Crystal  Space group  System  Functional  Remark  Result
V3WSi2C6  P3m1  -  BEEF-vdW  -  V/N 11.5 Å3/atom
Al3Cu3Ru4  Cm  -  DFT-PBEsol  -  DOS near EF (about ±0.2 eV) 0.868 states/eV per atom
AlB4NSb4  R3m  5 GPa  DFT-r2SCAN  -  DOS near EF (about ±0.2 eV) 0.231 states/eV per atom
alpha-tungsten monoboride  I4_1/amd  +1% (110) biaxial strain  DFT-PBEsol  -  DOS near EF (about ±0.2 eV) 0.305 states/eV per atom; E_strained − E_unstrained 4.671 meV/atom; average in-plane stress (σxx + σyy)/2 (tensile > 0) 7.298 GPa
Ni2MgCl6  C2/m  -  r2SCAN+rVV10  doubtful  effective mass of electrons 2.14 m0
Mo5Sc  C2/m  -  MGGAC  -  DOS near EF (about ±0.2 eV) 0.657 states/eV per atom
CdPd3  P6_3/mmc  -  DFT-r2SCAN  -  calculated energy gap 0.00 eV
BiInRb2Cl6  R3  -  MACE-MPA-0 (machine-learned potential)  -  ΔHf -1.52 eV atom⁻¹
TaRbCl6  C2/m  -  DFT-r2SCAN  -  theoretical density 3.405 g/cm³; mean nearest-neighbour (NN) spacing 2.505 Å; unit-cell edge length a 8.037 Å; b 9.652 Å; lattice constant c 6.281 Å; cell angle beta (conventional cell) 106.5 °
Zr6CAs  R-3  -  SevenNet-0 (machine-learned potential)  -  elastic stiffness coefficient c11 92.71 GPa; elastic stiffness coefficient c12 85.45 GPa; elastic stiffness coefficient c13 64.56 GPa; elastic stiffness coefficient c33 103.7 GPa; elastic stiffness coefficient c44 -5.88 GPa
Zn2CuMgO4  I-42m  in the MgCdZn2O4 lattice  DFT-r2SCAN  -  highest spin moment of any atom 0.659 μB
neptunium diarsenide (NpAs2)  P4/nmm  -  DFT-r2SCAN  -  net spin moment 1.01 Bohr magnetons per atom